Calculated properties

hydroxyl-terminated α-Al$_{2}$O$_{3}$(0001) at a bridging OH coverage of 15.3 nm⁻², surface O atom (bonded to H and Al, and to Si of the adsorbate; donating an H bond to O; 0.3 Å above the adsorbate-free surface's top heavy atom) beside intact adsorbed SiCl2, coverage 0.73 × 10¹⁴ cm⁻²; HSE06 ΔSCF on r2SCAN+rVV10 geometries (remark: its lab check passed, but had no case like this); O 1s binding energy (referenced to the vacuum level of the adsorbate-free surface, calibrated to one measured line) 536.47 eV; XPS chemical shift of O 1s from the substrate component 2.32 eV
α-cristobalite SiO2(101) with 4.9 Si-H per nm², surface O atom (bonded to 2 Si; 1.5 Å below the surface's top heavy atom; one of 4 alike); HSE06 ΔSCF on r2SCAN+rVV10 geometries (remark: its lab check passed, but had no case like this); O 1s ionization potential (IP, relative to vacuum, aligned to one experimental line) 537.63 eV